DFT results

Within WC, Sc$_{3}$GeTe$_{2}$ (P$\bar{3}$m1) (on the lattice of Y3GeTe2) is found to have a DOS near E$_{F}$ (about ±0.2 eV) of 0.565 states/eV per atom.
Within optB86b-vdW, BaCd2PtSi (I4mm) is found to have a DOS near E$_{F}$ (about ±0.2 eV) of 0.457 states/eV per atom.
Within DFT (LDA), BaLaCu2Ge2 (P4mm) is found to have a DOS near E$_{F}$ (about ±0.2 eV) of 0.490 states/eV per atom.
Within DFT (r2SCAN), Ag$_{2}$LaAs$_{2}$ (P$\bar{3}$m1) (on the lattice of Mg2LaAs2) is found to have a DOS near E$_{F}$ (about ±0.2 eV) of 0.592 states/eV per atom, a free-carrier plasma energy averaged over all directions of 3.898 eV, an in-plane Drude plasma frequency of 3.985 eV, a c-axis Drude plasma frequency of 3.718 eV, a direction-averaged ρλ of 17.08 10⁻¹⁶ Ω m² and a basal-plane resistivity scaling figure of merit (ρ$_{0λ}$) of 16.86 10⁻¹⁶ Ω m².
Within hybrid DFT (HSE06), ZrRuSi$_{2}$ (R$\bar{3}$m) (on the lattice of ZrCoSi2) is found to have a DOS near E$_{F}$ (about ±0.2 eV) of 0.319 states/eV per atom and a mean magnitude of the group velocity on the Fermi surface of 4.601 10⁵ m/s.
Within hybrid DFT (HSE06), ScCuPb (F$\bar{4}$3m) is found to have a DOS near E$_{F}$ (about ±0.2 eV) of 0.117 states/eV per atom.
Ni$_{2}$SnSb (P$\bar{6}$m2) (+2.4% biaxial strain in the (0001) plane, other dimensions held) was studied in AM05, where its DOS near E$_{F}$ (about ±0.2 eV) equals 0.519 states/eV per atom, its mean magnitude of the group velocity on the Fermi surface equals 6.350 10⁵ m/s, its E(ε) − E(0) equals 16.84 meV/atom and its mean in-plane stress (negative in compression) equals 6.358 GPa.
Sc3AuGa2 (P4/mmm) was studied in DFT (LDA), where its DOS near E$_{F}$ (about ±0.2 eV) equals 0.776 states/eV per atom.
Cd$_{2}$ScZn (F$\bar{4}$3m) was studied in DFT (r2SCAN), where its DOS near E$_{F}$ (about ±0.2 eV) equals 0.344 states/eV per atom, its mean magnitude of the group velocity on the Fermi surface equals 7.391 10⁵ m/s, its free-carrier plasma energy averaged over all directions equals 5.263 eV and its direction-averaged ρλ equals 13.98 10⁻¹⁶ Ω m².
Experiment gives unstrained MnAl (τ, P4/mmm) an ordered moment of 1.94 μB (for Mn). Within DFT (r2SCAN), tau-manganese aluminum (P4/mmm) (+0.5% uniaxial strain along [100]) is found to have a DOS near E$_{F}$ (about ±0.2 eV) of 0.515 states/eV per atom, a mean magnitude of the group velocity on the Fermi surface of 5.333 10⁵ m/s, a spin polarisation in the vicinity of the Fermi level of -45.28 %, a maximum local spin moment of 2.881 Bohr magnetons, an E(ε) − E(0) of 0.237 meV/atom and a uniaxial tensile stress (negative in compression) of 1.086 GPa.
Within DFT (r2SCAN), epsilon-Ti2N (P42/mnm) (+1.5% uniaxial strain along [110]) is found to have a DOS near E$_{F}$ (about ±0.2 eV) of 0.462 states/eV per atom, an E(ε) − E(0) of 3.245 meV/atom and a uniaxial tensile stress (negative in compression) of 5.471 GPa.
CdYZn$_{4}$ (P6/mmm) (on the lattice of MgYZn4) was studied in DFT-PBEsol, where its DOS near E$_{F}$ (about ±0.2 eV) equals 0.460 states/eV per atom, its free-carrier plasma energy averaged over all directions equals 5.710 eV, its in-plane Drude plasma frequency equals 5.449 eV, its c-axis Drude plasma frequency equals 6.197 eV, its direction-averaged ρλ equals 10.74 10⁻¹⁶ Ω m² and its basal-plane resistivity scaling figure of merit (ρ$_{0λ}$) equals 11.86 10⁻¹⁶ Ω m².
Within SG4, BaNiSn$_{3}$ (I4mm) (-2% biaxial strain in the (001) plane) is found to have a DOS near E$_{F}$ (about ±0.2 eV) of 0.332 states/eV per atom, an E(ε) − E(0) of 8.466 meV/atom and a mean in-plane stress (negative in compression) of -2.729 GPa.
Within DFT (r2SCAN), BaLaCuO$_{4}$ (I4mm) (+1% biaxial strain in the (001) plane) is found to have a DOS near E$_{F}$ (about ±0.2 eV) of 0.247 states/eV per atom, an E(ε) − E(0) of 1.282 meV/atom and a mean in-plane stress (negative in compression) of 1.558 GPa.
Within DFT (LDA), MgCdPt2In2 (P-4m2) is found to have a DOS near E$_{F}$ (about ±0.2 eV) of 0.415 states/eV per atom.
Within DFT-PBEsol, AgCoP (P4/nmm) is found to have a DOS near E$_{F}$ (about ±0.2 eV) of 0.783 states/eV per atom, a spin polarisation in the vicinity of the Fermi level of 17.03 % and a maximum local spin moment of 0.415 Bohr magnetons.
Within hybrid DFT (HSE06), BaAuMg$_{2}$Si (I4mm) is found to have a DOS near E$_{F}$ (about ±0.2 eV) of 0.349 states/eV per atom.
Within optB88-vdW, CaIn2Sn2 (P-3m1) is found to have a DOS near E$_{F}$ (about ±0.2 eV) of 0.290 states/eV per atom.
PdAgC$_{2}$ (R$\bar{3}$m) was studied in DFT (r2SCAN), where its DOS near E$_{F}$ (about ±0.2 eV) equals 0.467 states/eV per atom, its mean magnitude of the group velocity on the Fermi surface equals 3.874 10⁵ m/s, its free-carrier plasma energy averaged over all directions equals 4.297 eV, its in-plane Drude plasma frequency equals 4.621 eV, its c-axis Drude plasma frequency equals 3.563 eV and its direction-averaged ρλ equals 12.96 10⁻¹⁶ Ω m².
Within DFT-PBEsol, ZnAl3 (C2/m) is found to have a DOS near E$_{F}$ (about ±0.2 eV) of 0.362 states/eV per atom, a mean magnitude of the group velocity on the Fermi surface of 12.32 10⁵ m/s, a G$_{Hill}$ of 31.40 GPa, a VRH Young's modulus of 83.69 GPa, a free-carrier plasma energy averaged over all directions of 11.02 eV and a direction-averaged ρλ of 5.880 10⁻¹⁶ Ω m².
Hf$_{3}$Te$_{2}$ (I4/mmm) was studied in DFT (r2SCAN), where its DOS near E$_{F}$ (about ±0.2 eV) equals 0.431 states/eV per atom.
TaP$_{2}$ (tantalum diphosphide) (P6/mmm) was studied in rev-vdW-DF2, where its DOS near E$_{F}$ (about ±0.2 eV) equals 0.659 states/eV per atom and its mean magnitude of the group velocity on the Fermi surface equals 6.357 10⁵ m/s.
Within MS1, TaW (P4/nmm) is found to have a DOS near E$_{F}$ (about ±0.2 eV) of 0.588 states/eV per atom and a mean magnitude of the group velocity on the Fermi surface of 7.395 10⁵ m/s.
Ta$_{4}$CoSi (I422) (+1.6% uniaxial strain along [110], other dimensions held) was studied in r2SCAN+rVV10, where its DOS near E$_{F}$ (about ±0.2 eV) equals 0.867 states/eV per atom, its E(ε) − E(0) equals 4.984 meV/atom and its uniaxial tensile stress (negative in compression) equals 6.197 GPa.